Calculated properties

formula & case & method & remark & Bader charge of the attacked Ta [e] & Bader charge of the leaving O [e] & Bader charge of the molecule's attacking H [e] & Bader charge of the transferred H [e] \\
\hline
Ta₂O₅ with an amorphous structure & reaction Ta-O + H2 → Ta-H + H-O of one molecule with one Ta-O bond, at one 1.92 Å bond picked for a low transition state, with the attacked Ta bonded to 5 O, and the leaving O to 2 Ta at an angle of 132° to the bond, in the product & r²SCAN+rVV10 & a learned potential made the glass; reducing the cations instead may be far more favourable; the attacked bond doesn't fully break & 2.83 & -1.28 & -0.38 & 0.64 \\